Computed values

r2SCAN+D3(BJ)-ATM predicts that a 2D form of NbNaCl6 has a valence band maximum below the vacuum level of 8.0 eV.

GFN1-xTB (tight binding) predicts that monoclinic Ni3PdSi4 [Pm] (uniaxial [100] strain of -1%) (remark: doubtful: it relaxed to a cell whose proportions differ from the given one's by over 8%) has a strain energy Es of 0.578 meV per atom and a uniaxial tensile stress (negative in compression) of -0.852 GPa.

PBE gives tetragonal NiTaSi2 [I4/mmm] an electronic DOS in a window of about ±0.2 eV centered on the Fermi energy of 0.794 states/eV per atom and an average Fermi velocity of 2.881 10⁵ m/s.

r2SCAN gives B1 SrSe (pressurized to 4 GPa) an a-axis length of 6.121 Å, a mass density of 4.825 g/cc, an average nearest-neighbor distance of 3.061 Å, a shortest bond length from Se to its first coordination sphere of 3.061 Å, a maximum distance from Se to its first-shell neighbors of 3.061 Å and a volumetric strain of -7.289 %. Experimentally, SrSe (Fm-3m) at ambient pressure has a density of 4.54 g/cm³. Experimentally, SrSe (cF8, Fm-3m) at ambient pressure has a = 6.23 Å.

PBEsol predicts that cubic In4SbAs3 [P-43m] (+2.25% [110]/[001] shear strain) has a strain energy Es of 1.265 meV per atom and a shearing stress of 0.662 GPa.

rev-vdW-DF2 predicts that rhombohedral GaBPSb [R3m] has an a-axis length of 3.186 Å, a length of lattice vector c of 25.51 Å, a mass density of 5.182 g/cc and an average nearest-neighbor distance of 2.195 Å.

r2SCAN predicts that orthorhombic AgMo [Cmmm] (under biaxial strain of -2.4% in the (100) plane, other dimensions fixed) has an average nearest-neighbor distance of 2.607 Å, a shortest bond length from Mo to its first coordination sphere of 2.607 Å and a maximum distance from Mo to its first-shell neighbors of 3.038 Å.

PBEsol predicts that monoclinic Al3Ga2InN6 [Cm] has a volume of 11 Å^3/atom.

SevenNet-0 (machine-learned potential) predicts that cubic ZrZnK2Se4 [F-43m] has a modulus of rigidity (Hill average) of 3.09 GPa, an isotropic Young's modulus in the Voigt–Reuss–Hill (VRH) scheme of 9.14 GPa, a C11 of 69.18 GPa, a C12 of 68.60 GPa, a C44 of 8.95 GPa and a ν (Hill average) of 0.478.

WC predicts that c-BP has a calculated band gap Eg of 1.1 eV. Experiment gives it a band gap of 2.0 eV (adamantine, 300 K).

r2SCAN predicts that orthorhombic Bi2V2Cs2O7 [Imm2] has a net magnetization of 0.3 μB per atom.

r2SCAN predicts that a 2D form of MoSe2 (ε_biax = +3% in plane) has a strain energy Es of 24.19 meV per atom and an average in-plane stress (tensile positive) of 3.764 N/m.

PET-OMat-S (machine-learned potential) gives cubic ZnZr2Hf [Fm-3m] a heat of formation of 0.0 eV atom⁻¹.

r2SCAN+D3(BJ)-ATM gives tetragonal TiSiO4 [P-421m] (keeping the GeSiO4 lattice) a bulk modulus B of 352 GPa.

PET-OMAD-S (machine-learned potential) predicts that Sn2GePb [Pm] has a heat of formation of 0.1 eV atom⁻¹.

LDA predicts that a 2D form of Li4OI2 has a calculated lowest direct bandgap of 4.643 eV.

LAK gives Nb4V2C3 [C2/m] (remark: doubtful: it includes the strain energy of another functional's geometry) a heat of formation of -0.5 eV atom⁻¹.

r2SCAN gives monoclinic Nb2Se3 [P21/m] (uniaxial [100] strain of -2.4%) an electronic DOS in a window of about ±0.2 eV centered on the Fermi energy of 0.475 states/eV per atom.

PBEsol predicts that MgLiSn [F-43m] (+2% uniaxial strain along [111]) has an a-axis length of 6.365 Å, a mass density of 3.864 g/cc, an average nearest-neighbor distance of 2.749 Å, a shortest bond length from Li to its first coordination sphere of 2.749 Å, a maximum distance from Li to its first-shell neighbors of 2.779 Å and a mean transverse strain ε_trans of -0.495 %.

LDA predicts that HfTiSi2 [Pmc21] (+1.5% biaxial strain in the (001) plane) has an a-axis length of 3.720 Å, a unit cell dimension b of 10.25 Å, a length of lattice vector c of 6.548 Å, a mass density of 7.514 g/cc, an average nearest-neighbor distance of 2.522 Å and a shortest bond length from Hf to its first coordination sphere of 2.635 Å.

PBE predicts that triclinic SnMg4GeSi2N8 [P1] has an a-axis length of 5.165 Å, a unit cell dimension b of 5.544 Å, a length of lattice vector c of 6.666 Å, a mass density of 3.974 g/cc, an average nearest-neighbor distance of 1.879 Å and a shortest bond length from Sn to its first coordination sphere of 2.032 Å.

PBE gives tetragonal GaSb [P4/mmm] a mass density of 6.526 g/cc, an average nearest-neighbor distance of 3.236 Å, an a-axis length of 3.291 Å, a length of lattice vector c of 4.498 Å and a Ga-site bond length averaged over the 14 nearest neighbours of 3.432 Å. As measured, GaSb (F-43m) has a density of 5.6137 g/cm³ (single crystal, 298 K).

PBEsol predicts that tetragonal AlScLa2O6 [I4/m] (uniaxial [100] strain of -1%) has a length of lattice vector c of 7.871 Å, a mass density of 6.277 g/cc, an average nearest-neighbor distance of 2.028 Å, a shortest bond length from O to its first coordination sphere of 1.890 Å, a maximum distance from O to its first-shell neighbors of 2.065 Å and a mean transverse strain ε_trans of 0.253 %.

PBEsol predicts that HfSe2 [P42/nmc] has a volume of 23 Å^3/atom.

CHGNet 0.3.0 (machine-learned potential) gives TaV2MoO6 [R3] (remark: doubtful: it relaxed to a cell whose proportions differ from the given one's by over 8%) a lowest zone-center optical phonon frequency (negative if imaginary) of 90.94 cm⁻¹.

HSE06@PBE gives BaSr3Al2Nb2O12 [I4mm] a calculated band gap Eg of 2.5 eV.

PBEsol gives TiTaC [Imma] (+0.75% biaxial strain in the (001) plane) a volume of 13 Å^3/atom.

SevenNet-0 (machine-learned potential) predicts that tetragonal ZnBeS2 [I-42d] has a lowest zone-center optical phonon frequency (negative if imaginary) of 104.9 cm⁻¹.

HSE06@PBE predicts that orthorhombic SnGe2SiO8 [Imm2] has a calculated band gap Eg of 3.7 eV.

r2SCAN gives SiGe [P63/mmc] a volume of 18 Å^3/atom.

GFN1-xTB (tight binding) gives trigonal GeSi5C6 [P3m1] (keeping the SnSi5C6 lattice) a directionally averaged hole effective mass (harmonic mean) of 0.949 m_e.

GW (G0W0@PBE) gives monoclinic Al2B3N5 [Cm] (-4.5% isotropic strain within the (001) plane) a calculated band gap Eg of 3.6 eV.